crystal & symmetry & system & method & remark & result & lab value \\
\hline
As2 In3 P1 & #119 & - & LAK & without LO-TO splitting & highest-frequency Γ mode without LO–TO splitting 303 1/cm & - \\
germania & #225 & - & PW91 & doubtful: it includes the strain energy of another functional's geometry & relative energy vs. the Fd$\bar{3}$m polymorph 469.0 meV per atom & - \\
Br1 Cl2 Rb3 & #164 & at the lattice parameters of Cs$_3$Cl$_2$Br & PBE & - & average nearest-neighbor distance 3.563 angstrom; average distance from the Rb site to its first coordination shell 3.907 angstrom & - \\
β-Si3N4 & P63/m & +2% biaxial strain in the (0001) plane & GFN1-xTB (tight binding) & - & m$_e$* 1.23 mₑ & Si3N4 (amorphous): electron mass = 0.5 m_e (film, approximate value) \\
Ge1 O4 Si1 & #65 & biaxially strained by +1.5% in the (001) plane & rigid-ion Morse (force field) & - & atomic volume 9.0 Å³ per atom & - \\
In1 N6 Sc2 Y3 & #8 & - & r²SCAN & - & directional harmonic mean hole mass ⟨1/m$_h$*⟩⁻¹ 0.660 mₑ & - \\
CuAu-ordered InGaSb$_2$ & - & under +5.4% shear between [110] and [001] & PBE & - & lowest ω$_{opt}$(Γ) (< 0 if imaginary) 42.47 1/cm & - \\
Hf1 O6 Sr1 Ti2 & #123 & - & PBEsol & - & mean density of states in a window of roughly ±0.2 eV centred on E$_F$ 0.448 states/eV per atom & - \\
Ag2BiSbS4 & C2/m & - & PBE & doubtful: it includes the strain energy of another functional's geometry & ΔE$_f$ -0.17 eV atom⁻¹ & - \\
Al2 Co8 Nb1 Ti1 & #160 & - & LDA & doubtful: it includes the strain energy of another functional's geometry & ΔE$_f$ -0.30 eV atom⁻¹ & - \\
Ag1 Cl2 Li1 & #166 & -1.6% strain applied along the [1$\bar{1}$00] axis & HSE06@PBE & - & calculated bandgap 4.14 eV & - \\
ScBN2 & Pna21 & at 5 GPa & PBE0 & - & calculated minimum vertical band gap 3.912 eV & - \\